Simulation summary

At the LDA level, the (11-20) surface of SrRhAs (P63/mmc) (4.2 Å film) (remark: doubtful: it includes the strain energy of another functional's geometry) shows a surface energy of 1.2 J/m².

According to r²SCAN, an YWN$_{3}$(010) slab (Ama2) (film 21.7 angstroms in thickness) has a computed smallest direct gap of 1.954 eV.